Calculated properties

| compound | space group | theory | formation energy [eV per atom] |
|---|---|---|---|
| Ge | I4/mmm | r²SCAN | 0.10 |
| Mn4B3N | P-6m2 | r²SCAN | -0.01 |
| Cr3Si4O12 | P1 | r²SCAN+U+rVV10 | -2.72 |
| HfMoCo4Zn2 | P4/mmm | r²SCAN | -0.14 |
| Fe2Co4AlGe | R-3m | r²SCAN | -0.32 |
| KFeSe2 | C2/c | r²SCAN | -0.89 |
| ZrWS5 | P4/n | r²SCAN+rVV10 | -0.83 |
| ThZr2Fe9 | R-3m | r²SCAN | -0.11 |